Computed values

1. cubic La6Mn6Si17 (space group No. 217): GGA-PBE magnetic moment 0.62 μB per atom
2. rhombohedral CdMnSSe (space group No. 160), -2% (0001) biaxial strain: GGA-PBEsol magnetic moment 0.00 μB per atom
3. orthorhombic Rb2MnSe2 (space group No. 72): DFT-LDA magnetic moment 1.00 μB per atom
4. monoclinic MoNbTi2O8 (space group No. 12), 2 GPa: GGA-PBEsol magnetic moment 0.14 μB per atom
5. HfVAsP (space group Imm2): GGA-PBE magnetic moment 0.17 μB per atom
6. monoclinic FeAlN2O8 (space group No. 5): B3LYP magnetic moment 0.42 μB per atom
7. bcc elemental iron: GGA-PBE magnetic moment 2.10 μB per atom; vs experiment: saturation moment per atom = 2.22 μB (from saturation magnetisation)
8. monoclinic V3Mn3Sn2 (space group No. 6), 2.5 GPa: GGA-PBEsol magnetic moment 0.45 μB per atom
9. Cu3Au-type PtNi3: GGA-PBE magnetic moment 0.59 μB per atom; vs experiment: saturation moment per atom = 0.38 μB (Cu3Au type (L1_2), ordered, annealed, ordered; extrapolated to 0 K)
10. monoclinic OsFe3B4 (space group No. 6), +1% (001) biaxial strain: GGA-PBE magnetic moment 0.56 μB per atom
11. Pd2CrNiO4 (space group P2/m): GGA-PBEsol (remark: doubtful) magnetic moment 0.49 μB per atom
12. tetragonal RbCuVN2 (space group No. 115): GGA-PBEsol magnetic moment 0.18 μB per atom
13. Mn2Ag4GaSn (space group R-3m): GGA-PBE magnetic moment 1.03 μB per atom
14. cubic PtTiSi (space group No. 216): GGA-PBEsol magnetic moment 0.07 μB per atom
15. MnFeCo3Ni3 (space group P-4m2), +1.2% biaxial strain in the (001) plane: DFT-LDA magnetic moment 1.27 μB per atom
16. cubic CoAuCuIn (space group No. 216), -2.4% (110) biaxial strain: GGA-PBE magnetic moment 0.11 μB per atom